DFT results

DFT-LDA predicts that pyrite-type SiP2 [Pa-3] has a reflectance at 58.4 nm by TDDFT of 22.9 %, a reflectance at 30.4 nm by TDDFT of 0.39 %, a depth of absorption at 58.4 nm by TDDFT of 26.9 nm, a depth of absorption at 30.4 nm by TDDFT of 252.2 nm and a depth of absorption at 30.4 nm over that at 58.4 nm of 9.4.